Within AM05, AlGaNb2O8 in Cm, #8 (remark: doubtful: it includes the strain energy of another functional's geometry) is found to have an enthalpy of formation of -2.7 eV atom⁻¹.
A neutral N vacancy (next to 3 Hf and 2 Zr) in Hf2ZrN4 in Cmcm (42-atom cell) was studied in PBEsol (remark: doubtful), where its total spin magnetic moment of the cell equals 0.093 μ_B and its maximum site-projected spin moment equals 0.003 μ_B.